DD-PBE0 on HSE06 geometries gives a Ga vacancy defect in zinc-blende GaAs in F-43m, no. 216 (charge -2, spin 1/2, about C3v symmetry, nucleus: As with 3 Ga at 2.45 to 2.46 Å, with the most spin) (remark: sensitive to the k-mesh; rough, as it's sensitive to the k-mesh) a ⁷⁵As NQCC of 63.6 MHz.